First-principles data

## bismuth copper oxysulfide (P4/nmm, no. 129), gap: HSE06, wavelength: 234, period: 100, width: 30, height: 150
r²SCAN+rVV10 with the gap of HSE06, with independent particles results
real part of the film's complex refractive index at 234 nm: 2.68
imaginary refractive index k of the film at 234 nm: 1.31